Simulation summary

Formula & Symmetry & System & Functional & Result \\
\hline
Co$_{3}$NiSi$_{4}$ & R3 & -3% biaxial strain in the (0001) plane & PBEsol & density of states N(E) averaged over approximately E$_{F}$ ± 0.2 eV 0.414 states/eV per atom \\
Co$_{2}$Au$_{3}$In$_{3}$ & P3m1 & -3% uniaxial strain along [0001] & r2SCAN+rVV10 & density of states N(E) averaged over approximately E$_{F}$ ± 0.2 eV 0.509 states/eV per atom; spin polarization P close to the Fermi level -27.38 %; largest single-site spin moment (m$_{max}$) 2.057 μB \\
YRu$_{3}$Si$_{2}$ & P6/mmm & on the lattice of YRu3Al2 & r²SCAN & density of states N(E) averaged over approximately E$_{F}$ ± 0.2 eV 0.748 states/eV per atom; spin polarization P close to the Fermi level -30.36 %; largest single-site spin moment (m$_{max}$) 0.478 μB \\
CaCuO$_{2}$ & P4/mmm & -4.5% biaxial strain in the (100) plane, other dimensions held & PBEsol & density of states N(E) averaged over approximately E$_{F}$ ± 0.2 eV 0.168 states/eV per atom; Fermi velocity averaged over the Fermi surface 6.822 10⁵ m/s; strain energy per atom 52.08 meV per atom; average in-plane normal stress (+ tensile, − compressive) -17.73 GPa \\